## TbSF [P4/nmm], S vacancy (VS)
r2SCAN with HSE06 band edges results
remark: further charges may be stable
unpaired electron count at charge +2: 0.00
unpaired electron count at charge +1: 1